Calculated properties

* CuMg$_7$O$_8$ (space group P4/mmm): r2SCAN+rVV10 magnetic moment 0.06 μB per atom
* BCFeTi (space group P4/nmm): MS2 (remark: not the ground state) magnetic moment 0.34 μB per atom